| Compound | System | Functional | Remark | Result |
|---|---|---|---|---|
| a-SiO2 slab with 4.1 surface OH per nm² | reaction O-[C5H13O2Si]* + MoCl5 → O-MoCl4* + [C5H13O2Si]Cl at a full inhibitor layer of trimethoxy(propyl)silane (bound by Si(nPr)(OMe)3 + H* → SiC5H13O2* + CH4O; 2.8 per nm²), less one molecule per cell,, 10 Pa gas pressure, 1.45 nm² cell | transition-state theory on HSE06-D3(BJ)//r2SCAN+rVV10 | not checked against measurements; one patch of a glass that a learned potential made; the slab has a lower form; with estimated vibrations | common logarithm of the forward reaction rate coefficient (per second, from the adsorbed state) at 400 °C -6.6 |
| bare Cu(111) surface | reaction Hf(NMe2)4 → C8H23HfN4* + H* (by C-H scission; Hf(NMe2)4 = tetrakis(dimethylamido)hafnium) at a full inhibitor layer of ethanol (bound by EtOH → C2H5O* + ½ H2; 4.7 per nm²), less one molecule per cell,, 10 Pa gas pressure, 1.48 nm² cell | transition-state theory on rev-vdW-DF2//r2SCAN+rVV10 | not checked against measurements; from a constrained structure, not a true saddle; the inhibitors move aside, over an unknown barrier; with estimated vibrations | common logarithm of the forward reaction rate coefficient (per second, from the adsorbed state) at 250 °C 2.2 |
| pristine (100) surface of TiN | reaction MoCl5 → MoCl4* + Cl* at a full inhibitor layer of butanal (bound by butanal → C4H7O* + ½ H2; 5.6 per nm²), 10 Pa gas pressure, 1.78 nm² cell | transition-state theory on rev-vdW-DF2//r2SCAN+rVV10 | not checked against measurements; each molecule is taken to wait as the bound ion; from a constrained structure, not a true saddle; the adsorbed precursor is ionized, so this holds only at about one per cell; the inhibitors move aside, over an unknown barrier; the top may be a constrained point on the way into the layer; with estimated vibrations | common logarithm of the forward reaction rate coefficient (per second, from the adsorbed state) at 400 °C 5.8 |
| bare Ru(0001) surface | reaction [C2H3O2]* + Ti(NMe2)4 → NMe2* + [C2H3O2]Ti(NMe2)3* (Ti(NMe2)4 = tetrakis(dimethylamido)titanium) at a full inhibitor layer of acetic acid (bound by AcOH → C2H3O2* + ½ H2; 7.6 per nm²), 10 Pa gas pressure, 1.57 nm² cell | transition-state theory on optB88-vdW//r2SCAN+rVV10 | not checked against measurements; a surface atom is drawn up, over an unknown barrier; from a constrained structure, not a true saddle; its electronic state is in doubt; with estimated vibrations | common logarithm of the forward reaction rate coefficient (per second, from the adsorbed state) at 250 °C -47.4 |